Calculated properties

At the GGA-PBEsol level, rhombohedral HgTlAsSe (space group No. 160) shows a formation energy of -0.03 eV per atom.
At the SevenNet-l3i5 (machine-learned potential) level, orthorhombic Ti5VFe6 (space group No. 71) shows a formation energy of -0.44 eV per atom.